| Formula | Symmetry | Case | expt. | Theory | Remark | Result |
|---|---|---|---|---|---|---|
| AlInSiGeO₇ | P1, #1 | - | - | MACE-MPA-0 (machine-learned potential) | - | volume 11.5 Å³ per atom |
| Pb₂BiVO₆ | P4/mmm, #123 | at 6 GPa | - | r2SCAN | not the ground state; doubtful | density of states at the Fermi level 0.111 states/eV per atom |
| Zn₃S₂Se | I4̄m2, #119 | - | - | MACE-MPA-0 (machine-learned potential) | without LO-TO splitting | highest zone-center phonon 297 cm⁻¹ |
| YAlO₃ | I4/mcm, #140 | - | - | PW91 | doubtful | hole mass (harmonic mean over directions) 1.014 m_e |
| PbSi7C8 | P3m1 | - | - | LDA | - | formation energy 0.07 eV per atom |
| WMoO₄ | - | 2D form | - | PBE | - | computed band gap 1.09 eV |
| NbWS₃Se | P3m1, #156 | +1% uniaxial strain along [11-20] | - | PBE+D3(BJ) | - | density of states within about 0.2 eV of the Fermi level 0.454 states/eV per atom; energy relative to the unstrained cell 1.067 meV/atom; uniaxial stress, positive in tension 1.776 GPa |
| TiTaNbN₃ | P3m1, #156 | - | - | SCAN | - | volume 10.3 Å³ per atom |
| MnTe | Cmc2₁, #36 | - | MnTe (NiAs type, P63/mmc): band gap = 1.3 eV | r2SCAN | - | computed band gap 1.98 eV |
| ScGaN₂ | R3̄m, #166 | - | - | LDA | doubtful: it includes the strain energy of another functional's geometry | energy relative to the Fd-3m order -6.630 meV/atom |
| MgZnCl₄ | C2/m, #12 | +0.8% biaxial strain in the (100) plane | - | PBE+D3(BJ) | - | lattice constant a 11.86 Å; lattice constant b 3.618 Å; lattice constant c 6.260 Å; density 2.907 g/cm³; mean distance to the nearest neighbour 2.487 Å; shortest distance from Cl to its first shell of neighbours 2.483 Å |
| RuV₃O₉ | C2/c, #15 | - | - | PBE+U | - | lattice constant a 14.43 Å; lattice constant b 7.065 Å; lattice constant c 10.29 Å; β of the conventional cell 126.2 ° |